crystal; symmetry; experiment; theory; remark; result
zinc-blende ZnSe; F-43m; band gap = 2.58 eV (298 K, direct); GW (G0W0@PBE); -; calculated band gap 2.1 eV
Al3Ti3C4; P3m1; -; DFT-r2SCAN; doubtful: it includes the strain energy of another functional's geometry; formation energy -0.3 eV per atom